Computed values

orthorhombic V<sub>12</sub>AlSb<sub>3</sub> (Pmmm) by r2SCAN → states at the Fermi level 0.88 per eV per atom
orthorhombic Y<sub>5</sub>P<sub>4</sub>Se (Immm) by r2SCAN → mean Bader charge (Y) 1.84 e, mean Bader charge (P) -1.93 e, mean Bader charge (Se) -1.47 e
rutile-type CrO<sub>2</sub> by r2SCAN+U → permittivity at 633 nm (ε1) 1.2, permittivity at 633 nm (ε2) 2.3
kagome FeSn (P6/mmm) by r2SCAN → shear modulus 52.4 GPa, Young's modulus 133 GPa, Poisson ratio 0.27, density 7.89 g/cm³, hydrostatic bulk modulus 94.6 GPa, universal anisotropy index 0.31